* iodine transfer from adsorbed SiI$_2$CH$_3$ to the Si-terminated (10$\bar{1}$1) surface of hexagonal MoSi$_2$ to form adsorbed SiICH$_3$: optB88-vdW//rev-vdW-DF2 (remark: not checked against measurements; the surface itself rearranges) energy of reaction with all species adsorbed separately -0.80 eV
* elementary step CH$_2$CC* + * → CHCC* + H* on W(110): optB88-vdW//rev-vdW-DF2 (remark: not checked against measurements) energy of reaction with all species adsorbed separately -0.18 eV
* the reaction cyclo[CH2CH2CH2CH2CH2CH2CH2CH]* → cyclo[CH2CH2CH2CH2CH2CH2CHCH]* + H* on Cu(111): rev-vdW-DF2 (remark: not checked against measurements) energy of reaction with all species adsorbed separately -0.24 eV
* a-SiO$_2$ with 4.1 OH/nm², reaction O-H* + O-Hf(C5H5)(NMe2)2* → (O)2Hf(C5H5)(NMe2)* + HNMe2 (later ligand exchange; following O-H* + HfCp(NMe2)3 → O-Hf(C5H5)(NMe2)2* + HNMe2; the grafted Hf is bonded to one O of the surface), surface supercell of 1.45 nm²: rev-vdW-DF2//r2SCAN+rVV10 (remark: not checked against measurements; one patch of a glass that a learned potential made) reaction energy to the separated products 0.14 eV, ΔE$_{rxn}$ (adsorbed products, before desorption) -0.36 eV, product desorption energy 0.50 eV
* reaction between adsorbed NH$_3$ and one iodine adatom yielding surface-bound NH$_2$ and HI on the Si-terminated (011) face of IrSi (axes chosen so that b < a < c): rev-vdW-DF2 (remark: not checked against measurements) energy of reaction with all species adsorbed separately 1.34 eV
* bare ruthenium(0001), reaction [C5HF6O2]* + HfCl4 → Cl* + [C5HF6O2]HfCl3* at a full inhibitor layer of hexafluoroacetylacetone (enol) (bound by Hhfac → C5HO2F6* + ½ H2; 2.5 per nm²), supercell area of 1.57 nm²: optB88-vdW//r2SCAN+rVV10 (remark: not checked against measurements) ΔE$_{rxn}$ (separated reactants → adsorbed products) -0.36 eV
* the reaction RuH2(PF3)3* → RuH2(PF3)2* + PF3* on Ru/Si-terminated CsCl-type RuSi(110): rev-vdW-DF2 (remark: this method puts whole depositions too far uphill) energy of reaction with all species adsorbed separately -0.47 eV
* bare GaN(10-10), etch step (*N)2(*NCl)GaCl → the surface without it + GaCl(g) (GaCl leaving; once the site has reacted with 1 Cl2), 0.99 nm² cell: rev-vdW-DF2//r2SCAN+rVV10 (remark: not checked against measurements) reaction energy to separated products 5.72 eV